Simulation summary

Crystal  Symmetry  Case  Functional  Remark  Result
K2Cu4Nb2TeSe7  P1, triclinic  closely spaced dopants  HSEsol  -  calculated largest E_g near the Fermi energy 2.160 eV; calculated energy separation between the highest filled and lowest empty states 2.160 eV
cobalt diselenide  -  (001) thin film, ~10 Å thick  r2SCAN meta-GGA  -  calculated bandgap 0.00 eV
zircon-type ScAsO4  I41/amd  (110) surface, 4.8 Å film  SCAN  -  calculated bandgap 3.90 eV
Rb4Al2InGa3  Cm, monoclinic  -  HSE06 hybrid DFT  -  mean Al–neighbor distance (4 nearest neighbors) 2.667 Å; mean Ga–neighbor distance (4 nearest neighbors) 2.770 Å
beryllium diphosphide (001) surface  P41212, tetragonal  12.7 Å thick film  MS2  doubtful: it includes the strain energy of another functional's geometry  surface energy 0.82 J/m^2
MnCu3Al4 (110) surface  P4/mmm, tetragonal  10.3 Å thick film  r2SCAN meta-GGA  -  net magnetic moment μ 0.40 μB/atom
RhNi3Se8  P-3m1, trigonal  neutral Se_Ni defect, 36 atoms/cell  r2SCAN+D3(BJ)  -  density of electronic states g(E) within roughly 0.4 eV on either side of the Fermi level 0.376 states/eV per atom
Nb12Se3S  Fm-3, cubic  -  HSE06 hybrid DFT  doubtful: it includes the strain energy of another functional's geometry  ΔE_mix vs. Pm-3n Nb3S and Pm-3n Nb3Se 3.463 meV per atom
ZrAg2In  Fm-3m, cubic  neutral V_Zr defect, 32 atoms/cell  r2SCAN+SOC  -  density of electronic states g(E) within roughly 0.4 eV on either side of the Fermi level 0.335 states/eV per atom
MoNiAs (10-10) surface  P-62m, hexagonal  5.2 Å thick film  DFT (PBEsol)  -  WF 4.33 eV
CsSnFBr2 (010) surface  P21/m, monoclinic  6.6 Å thick film  optB88-vdW  doubtful: the cells may differ in a second way, such as a distortion that only some of them made, so their differences needn't come from the stated change  EA 2.34 eV
Pb4Cd3S5Te2  P1, triclinic  -  MS-B86bl  -  calculated largest E_g near the Fermi energy 0.766 eV; calculated energy separation between the highest filled and lowest empty states 0.766 eV
molybdenum ditelluride  P-6m2, hexagonal  Sb_Mo defect (site 2 of 3), 1 out of 12  r2SCAN+rVV10  -  lattice constant a 3.599 Å; length of lattice vector c 28.57 Å; ⟨d⟩ from the doped site to its 6 NNs 2.944 Å; per-atom volume change ΔV/V_0 2.437 %
Hf3AlCN  P-3m1, trigonal  neutral V_Hf defect (next to 6 C), 48-atom simulation cell, with respect to the elemental phases  MACE-MPA-0 (machine-learned potential)  -  formation enthalpy 6.60 eV
Sc2PAs  P63/mmc, hexagonal  neutral V_P defect, 32 atoms/cell  r2SCAN meta-GGA  -  average outward breathing displacement of the defect's nearest neighbours 0.054 Å; largest host-atom relaxation distance 0.054 Å
HgZnS2  -  (100) film, about 10 Å thick (on the ordered crystal's own axes), with Se for the outermost S  HSE06 hybrid DFT  -  VBM depth below vacuum 6.27 eV
In7HgP4As4  P1, triclinic  far configuration  r2SCAN meta-GGA  -  lattice constant a 8.486 Å; unit-cell parameter b 8.484 Å; length of lattice vector c 12.70 Å; minimum distance between the two mercury atoms 7.175 Å
Y2RhPd (110) surface  Fm-3m, cubic  9.7 Å thick film  DFT (PBEsol)  -  density of electronic states g(E) within roughly 0.2 eV on either side of the Fermi level 0.559 states/eV per atom
indium niobate  P2/c, monoclinic  La_Nb defect, 1 out of 4  r2SCAN meta-GGA  -  lattice constant a 5.004 Å; unit-cell parameter b 5.856 Å; length of lattice vector c 5.251 Å; ⟨d⟩ from the doped site to its 6 NNs 2.361 Å; per-atom volume change ΔV/V_0 6.007 %
KAg2SbSe4  I-42m  (100) surface, 14.0 Å film  HSE06 hybrid DFT  doubtful: the cells may differ in a second way, such as a distortion that only some of them made, so their differences needn't come from the stated change  calculated lowest direct band-gap energy E_dir 1.474 eV
LaBi2Sb2  Cmcm  (010) surface, 13.7 Å film  HSE06 hybrid DFT  doubtful: it includes the strain energy of another functional's geometry  surface energy 0.30 J/m^2
BaCdS2  Pnma, orthorhombic  -  DFT-LDA  -  calculated lowest direct band-gap energy E_dir 1.545 eV
FeCo6Ni2  -  (001) film, about 10 Å thick (on the ordered crystal's own axes)  DFT (PBEsol)  -  WF 4.77 eV
Y2N  I41/amd, tetragonal  -  r2SCAN+rVV10  -  density of electronic states g(E) within roughly 0.4 eV on either side of the Fermi level 0.822 states/eV per atom